Calculated properties

At the HISS level, Ga substituting for Si near the a-SiO2/a-InGaZnO4 interface (1.8 Å into the amorphous SiO2 from interface 2, at a site bonded to 4 O) (remark: one site in one model; shallow levels aren't counted) shows a thermodynamically stable charge state with E_F at the valence band maximum of amorphous InGaZnO4 of 1 e and a stable defect charge for the Fermi level at the bottom of the conduction band of amorphous InGaZnO4 of -1 e.